DFT results

PBE0-D3(BJ)//ωB97X-D3(BJ) predicts that the gas-phase proton-transfer reaction PtHCl(CO)$_{2}$ + H$_{2}$ → PtH$_{2}$(CO)$_{2}$ + HCl (remark: the same calculation in ωB97M-V missed its lab check on activation energies) has an activation enthalpy at 298 K (from separated reactants, singlet path) of 113.9 kJ/mol. r2SCAN-D4//ωB97X-D3(BJ) gives the homogeneous gas-phase protolytic reaction between WBr₃Cl₂ and HCl producing WBr₂Cl₃ and HBr (remark: the same calculation in ωB97M-V missed its lab check on activation energies; the saddle lies below the separated products; strong spin-orbit coupling is left out) an activation enthalpy at 298 K (from separated reactants, doublet path) of -4.8 kJ/mol. PW6B95-D3(BJ)//ωB97X-D3(BJ) gives the gas-phase insertion BBr3 + SiF2 → BBr2SiBrF2 (remark: the same calculation in ωB97M-V missed its lab check on activation energies) an activation enthalpy at 298 K (from separated reactants, singlet path) of 3.2 kJ/mol. PBE0-D3(BJ)//ωB97X-D3(BJ) gives the gas-phase proton-transfer reaction W(CH$_{3}$)$_{6}$ + HCl → W(CH$_{3}$)$_{5}$Cl + CH$_{4}$ (remark: the same calculation in ωB97M-V missed its lab check on activation energies) an activation enthalpy at 298 K (from separated reactants, singlet path) of 25.8 kJ/mol. PW6B95-D3(BJ)//ωB97X-D3(BJ) predicts that the vapor-phase ligand metathesis of MoF$_{5}$ with SiH$_{2}$I$_{2}$ giving MoF$_{4}$I and SiH$_{2}$FI (remark: not checked against measurements) has an activation enthalpy at 298 K (from separated reactants, doublet path) of 1.6 kJ/mol. PBE0-D3(BJ)//ωB97X-D3(BJ) predicts that the gas-phase abstraction pathway from RuF₅ + CH₃ to RuF₄ + CH₃F (remark: the same calculation in ωB97M-V missed its lab check on activation energies) has an activation enthalpy at 298 K (from separated reactants, quintet path) of -21.0 kJ/mol. PW6B95-D3(BJ)//ωB97X-D3(BJ) gives the gas-phase ligand exchange GeH4 + Al(N(CH3)2)3 → GeH3N(CH3)2 + AlH(N(CH3)2)2 (remark: not checked against measurements; the saddle lies below the separated products) an activation enthalpy at 298 K (from separated reactants, singlet path) of 46.1 kJ/mol. r2SCAN-D4//ωB97X-D3(BJ) gives the gas-phase reaction between Nb(CH$_{3}$)$_{3}$Cl$_{2}$ and atomic O yielding Nb(CH$_{2}$)(CH$_{3}$)$_{2}$Cl$_{2}$ and OH by abstraction (remark: the same calculation in ωB97M-V missed its lab check on activation energies) an activation enthalpy at 298 K (from separated reactants, triplet path) of -26.8 kJ/mol.